Our DFT code (PBE) run on TiC–HfO2–SiO2 heterostructure with 1.8 nm of HfO2, 0.7 nm of SiO2 and an oxygen plane hosting 2 C finished: gate voltage at threshold = 0.126 V, effective work function (EWF) = 4.33 eV, W_sep = 7.20 J m⁻²
Our DFT code (PBE) run on TiN on 2.57 nm HfO2 and 0.4 nm SiO2, cap plane with 2 Sc, oxygen plane with 3 vacant, contact plane with 4 vacant, second plane with 1 O finished: gate voltage at threshold = 0.477 V, log10(J_G) = -6.64 A/cm², channel carrier density n_s = 3.64 10¹²/cm², effective work function (EWF) = 4.68 eV, W_sep = 7.14 J m⁻²
Our DFT code (PBE) run on WC–HfO2–SiO2 heterostructure with 2.4 nm of HfO2, 0.7 nm of SiO2 and an oxygen plane hosting 3 N finished: gate voltage at threshold = 0.165 V, log10(J_G) = -5.96 A/cm², effective work function (EWF) = 4.38 eV, W_sep = 6.41 J m⁻²
VASP (PBE) run on high-k/metal gate stack of TaC over 1.4 nm HfO2 over 0.4 nm SiO2 with 2 N incorporated in the oxygen plane and 3 Ru in the contact plane finished: gate voltage at threshold = 0.0816 V, channel carrier density n_s = 14.4 10¹²/cm², effective work function (EWF) = 4.27 eV
Our DFT code (LDA) run on ZrN on 1.8 nm HfO2 and 0.7 nm SiO2, cap plane with 1 Al, oxygen plane with 3 vacant, contact plane with 4 vacant finished: gate voltage at threshold = 0.289 V, log10(J_G) = -3.84 A/cm², channel carrier density n_s = 6.20 10¹²/cm², effective work function (EWF) = 4.49 eV, W_sep = 9.60 J m⁻²
Our DFT code (LDA) run on MoC/HfO2/SiO2 (t_HfO2 = 2.8 nm, t_SiO2 = 0.4 nm) finished: gate voltage at threshold = 0.0528 V, log10(J_G) = -5.46 A/cm², effective work function (EWF) = 4.26 eV, W_sep = 2.26 J m⁻²
drift-diffusion with the PBEsol/HSE06 barrier run on HfN-gated HfO2/SiO2 bilayer (1.8 nm/0.7 nm) containing 2 cap-plane Al along with 3 O-plane and 4 contact-plane vacancies finished: gate voltage at threshold = 0.519 V